Simulation summary

## AbA BcB CaC AbA homostructure of 4 WSe2 monolayers, sites lettered from the bottom, anions in capitals, doped by two symmetric gates, carriers at 300 K, atoms held fixed
r²SCAN+rVV10 results
remark: not checked against measurements
share of the carriers on layer 3 from the bottom with 1×10¹³ holes per cm²: 0.44
share of the carriers on layer 4 from the bottom with 1×10¹³ holes per cm²: 0.20
share of the carriers on layer 1 from the bottom with 0.3×10¹³ holes per cm²: 0.05
share of the carriers on layer 2 from the bottom with 0.3×10¹³ holes per cm²: 0.28
share of the carriers on layer 3 from the bottom with 0.3×10¹³ holes per cm²: 0.48
share of the carriers on layer 4 from the bottom with 0.3×10¹³ holes per cm²: 0.19

## 4L MoS2 (AbA/BcB/AbA/BcB), sites lettered from the bottom, anions in capitals, doped by two symmetric gates, carriers at 300 K, atoms held fixed
rev-vdW-DF2 results
remark: not checked against measurements
share of the carriers on layer 3 from the bottom with 1×10¹³ holes per cm²: 0.35
share of the carriers on layer 4 from the bottom with 1×10¹³ holes per cm²: 0.12
share of the carriers on layer 1 from the bottom with 0.3×10¹³ holes per cm²: 0.11
share of the carriers on layer 2 from the bottom with 0.3×10¹³ holes per cm²: 0.43
share of the carriers on layer 3 from the bottom with 0.3×10¹³ holes per cm²: 0.36
share of the carriers on layer 4 from the bottom with 0.3×10¹³ holes per cm²: 0.10

## 4-layer stack of H-MoTe2 in AbA BcB CaC AbA stacking, sites lettered from the bottom, anions in capitals, doped by two symmetric gates, carriers at 300 K, atoms held fixed
LDA results
remark: not checked against measurements
share of the carriers on layer 3 from the bottom with 1×10¹³ holes per cm²: 0.43
share of the carriers on layer 4 from the bottom with 1×10¹³ holes per cm²: 0.41
share of the carriers on layer 1 from the bottom with 0.3×10¹³ holes per cm²: 0.01
share of the carriers on layer 2 from the bottom with 0.3×10¹³ holes per cm²: 0.09
share of the carriers on layer 3 from the bottom with 0.3×10¹³ holes per cm²: 0.45
share of the carriers on layer 4 from the bottom with 0.3×10¹³ holes per cm²: 0.44

## 4-layer stack of BN in Ab Bc Ab Bc stacking, sites lettered from the bottom, anions in capitals, doped by two symmetric gates, carriers at 300 K, atoms held fixed
LDA results
remark: not checked against measurements
share of the carriers on layer 3 from the bottom with 1×10¹³ holes per cm²: 0.32
share of the carriers on layer 4 from the bottom with 1×10¹³ holes per cm²: 0.12
share of the carriers on layer 1 from the bottom with 0.3×10¹³ holes per cm²: 0.56
share of the carriers on layer 2 from the bottom with 0.3×10¹³ holes per cm²: 0.08
share of the carriers on layer 3 from the bottom with 0.3×10¹³ holes per cm²: 0.31
share of the carriers on layer 4 from the bottom with 0.3×10¹³ holes per cm²: 0.06